O vacancy near the interface of orthorhombic Hf<sub>0.5</sub>Zr<sub>0.5</sub>O<sub>2</sub>(100) on amorphous SiO<sub>2</sub>, 1.8 Å into the orthorhombic Hf0.5Zr0.5O2 from interface 2, at a site bonded to 1 Hf + 2 Zr
functional: HSE
remark: one site in one model; this method missed its lab check
Fermi contact coupling of 91Zr at the atom carrying the most spin, charge state -1: 24.2 MHz

V_O defect in the interface region of a-ZrO<sub>2</sub> on a-Al<sub>2</sub>O<sub>3</sub>, 0.1 Å into the amorphous Al2O3 from interface 1, at a site bonded to 1 Al + 2 Zr
functional: HSE
remark: one site in one model; the defect moves or rebonds away from this site; this method missed its lab check
Fermi contact coupling of 91Zr at the atom carrying the most spin, charge state +1: -53.0 MHz